Simulation summary

* C$_{14}$H$_{19}$NO$_{5}$ (P1): r2SCAN+rVV10 elastic constant (C11) 25.7 GPa, elastic constant (C12) 11.1 GPa, elastic constant (C13) 6.5 GPa, elastic constant (C22) 16.6 GPa, elastic constant (C23) 6.0 GPa, elastic constant (C33) 23.3 GPa
* C$_{10}$H$_{6}$BrN$_{3}$S (P$\bar{1}$): r2SCAN+rVV10 elastic constant (C44) 10.6 GPa, elastic constant (C55) 5.3 GPa, elastic constant (C66) 4.4 GPa, elastic constant (C14) -1.1 GPa, elastic constant (C15) -2.0 GPa, elastic constant (C16) -0.4 GPa
* NiS2O6F2 (P-3): r2SCAN+U+rVV10 elastic constant (C11) 72.2 GPa, elastic constant (C12) 3.5 GPa, elastic constant (C13) 14.8 GPa, elastic constant (C33) 32.3 GPa, elastic constant (C44) 19.1 GPa, elastic constant (C14) -7.7 GPa
* Mg$_{5}$Rh$_{6}$Sc (Cmmm): r2SCAN elastic constant (C44) 73.8 GPa, elastic constant (C55) 73.7 GPa, elastic constant (C66) 55.7 GPa
* CrOSe$_{2}$Y (C2/m): r2SCAN elastic constant (C46) 0.2 GPa
* Au$_{4}$Ba$_{7}$Rh (Cm): r2SCAN elastic constant (C44) 6.5 GPa, elastic constant (C55) 8.0 GPa, elastic constant (C66) 15.5 GPa, elastic constant (C15) 0.0 GPa, elastic constant (C25) 0.5 GPa, elastic constant (C35) 1.7 GPa
* CoMoPt$_{6}$ (C2/m): r2SCAN elastic constant (C46) -15.9 GPa
* PtAu2F8 (P-1): r2SCAN+rVV10 elastic constant (C44) 25.3 GPa, elastic constant (C55) 23.3 GPa, elastic constant (C66) 15.8 GPa, elastic constant (C14) -4.9 GPa, elastic constant (C15) -7.4 GPa, elastic constant (C16) 4.9 GPa
* Ga$_{6}$Mg$_{2}$Pt (C2/m): r2SCAN elastic constant (C46) -5.8 GPa
* CsGdMo$_{2}$O$_{8}$ (P2/c): r2SCAN elastic constant (C11) 48.5 GPa, elastic constant (C12) 29.9 GPa, elastic constant (C13) 18.3 GPa, elastic constant (C22) 101 GPa, elastic constant (C23) 29.0 GPa, elastic constant (C33) 61.8 GPa
* Au$_{2}$CaSn$_{3}$ (C2/m): r2SCAN elastic constant (C11) 101 GPa, elastic constant (C12) 48.3 GPa, elastic constant (C13) 39.7 GPa, elastic constant (C22) 89.1 GPa, elastic constant (C23) 53.3 GPa, elastic constant (C33) 78.2 GPa
* CrRh$_{9}$Ti$_{2}$ (P4/mmm): r2SCAN elastic constant (C11) 374 GPa, elastic constant (C12) 182 GPa, elastic constant (C13) 181 GPa, elastic constant (C33) 375 GPa, elastic constant (C44) 182 GPa, elastic constant (C66) 180 GPa
* Mg2Pt3Al2 (R-3m): r2SCAN elastic constant (C11) 248 GPa, elastic constant (C12) 105 GPa, elastic constant (C13) 79.0 GPa, elastic constant (C33) 187 GPa, elastic constant (C44) 73.2 GPa, elastic constant (C14) 7.4 GPa
* AgAsOSe (P2$_{1}$): r2SCAN elastic constant (C11) 48.5 GPa, elastic constant (C12) 25.7 GPa, elastic constant (C13) 22.0 GPa, elastic constant (C22) 45.0 GPa, elastic constant (C23) 12.4 GPa, elastic constant (C33) 27.1 GPa
* Ge$_{4}$La$_{3}$Zn$_{2}$ (C2/m): r2SCAN elastic constant (C11) 148 GPa, elastic constant (C12) 43.2 GPa, elastic constant (C13) 31.5 GPa, elastic constant (C22) 152 GPa, elastic constant (C23) 44.2 GPa, elastic constant (C33) 160 GPa
* C$_{14}$H$_{9}$ClN$_{2}$O$_{2}$S (P$\bar{1}$): r2SCAN+rVV10 elastic constant (C11) 22.1 GPa, elastic constant (C12) 7.1 GPa, elastic constant (C13) 14.6 GPa, elastic constant (C22) 18.8 GPa, elastic constant (C23) 6.1 GPa, elastic constant (C33) 30.1 GPa